Calculated properties

Crystal	Symmetry	Case	Method	Remark	Result
NbB2	P6/mmm	interstitial Cl, another low site, Cl next to 2 B, 1.11 Å from the nearest ideal B site	DFT (r2SCAN)	the real crystal is probably full of vacancies, unlike this ideal one	Bader charge on Cl -1.30 e; Bader atomic volume of chlorine 12.7 Å3
hydroxylated (001) surface of anatase TiO2 with 4.7 terminal OH groups per nm²	-	Cl atom (in ClHOTi; bonded to Ti) of the adsorbed product of the step (O)2TiCl2* + H2O → (O)2TiCl(OH)* + HCl (earlier: TiCl4 binds at O-H and loses Cl as HCl, then the grafted group loses Cl as HCl to another O-H), at a coverage of 0.78/nm²	r2SCAN on r2SCAN+rVV10 geometries	the real surface's full reconstruction is left out; the product may have lower forms	ground-state partial charge on Cl from Bader analysis -0.60 e; Cl Bader charge (core-hole state, incl. hole charge) 0.10 e; Bader electrons gained by the adsorbate upon core-hole creation (overestimates the charge transfer) 0.27
silanol-terminated SiO2 (α-cristobalite, (101) face) with 4.9 single ≡Si–OH sites per nm²	-	Cl atom (in C2H7Cl2HfN2; bonded to Hf; accepting an H bond from O; one of 2 alike) of the adsorbed product of the step O-HfCl3* + Me2NNH2 → O-HfCl2(NHNMe2)* + HCl (earlier: HfCl4 binds at O-H and loses Cl as HCl), at a coverage of 0.61/nm²	r2SCAN on r2SCAN+rVV10 geometries	the product may have lower forms	ground-state partial charge on Cl from Bader analysis -0.68 e; Cl Bader charge (core-hole state, incl. hole charge) 0.07 e; Bader electrons gained by the adsorbate upon core-hole creation (overestimates the charge transfer) 0.13
bare bixbyite In2O3(111)	-	Cl atom (in Cl2HSi; bonded to Si; Cl-Si 2.02 Å) of reacted SiHCl3 (split into Cl2HSi (on O) and Cl (on In)), coverage 0.56 per nm²	r2SCAN on r2SCAN+rVV10 geometries	other products may be lower	ground-state partial charge on Cl from Bader analysis -0.74 e; Cl Bader charge (core-hole state, incl. hole charge) 0.04 e; Bader electrons gained by the adsorbate upon core-hole creation (overestimates the charge transfer) 0.14
clean m-HfO2(001)	-	Cl atom (bonded to Ti, and to 2 Hf of the surface) of intact adsorbed TiCl4, at a coverage of 0.95/nm²	r2SCAN on r2SCAN+rVV10 geometries	the surface is metastable, as it has a lower form; at best metastable, as a reacted form is lower	ground-state partial charge on Cl from Bader analysis -0.66 e; Cl Bader charge (core-hole state, incl. hole charge) 0.01 e; Bader electrons gained by the adsorbate upon core-hole creation (overestimates the charge transfer) 0.21
clean Ta(110) surface	-	Cl atom (in AlCl2; bonded to Al) of the adsorbed product of the step AlCl3 → AlCl2* + Cl*, at a coverage of 0.81/nm²	r2SCAN on r2SCAN+rVV10 geometries	the product may have lower forms	ground-state partial charge on Cl from Bader analysis -0.80 e
hexagonal La2O3(0001) hydroxylated to 10.0 OH groups/nm²	-	Cl atom (bonded to Mo, and to La of the surface; accepting 2 H bonds from O) of intact adsorbed MoO2Cl2, at a coverage of 0.83/nm²	r2SCAN on r2SCAN+rVV10 geometries	one of several forms of this termination; the surface is metastable, as it has a lower form; partly dissociated, with a bond stretched by over 18%; a bond of the surface opens; a little less sure, as it converged slowly	Cl Bader charge (core-hole state, incl. hole charge) 0.01 e; Bader electrons gained by the adsorbate upon core-hole creation (overestimates the charge transfer) 0.19
Pt(111), with a quarter layer of O in fcc hollows (2×2)	-	Cl atom (bonded to Pt of the surface) of reacted SiMe3Cl (split into C3H9Si (on O) and Cl (on Pt)), coverage 0.94 per nm²	r2SCAN on r2SCAN+rVV10 geometries	other products may be lower	ground-state partial charge on Cl from Bader analysis -0.41 e; Cl Bader charge (core-hole state, incl. hole charge) 0.04 e; Bader electrons gained by the adsorbate upon core-hole creation (overestimates the charge transfer) 0.56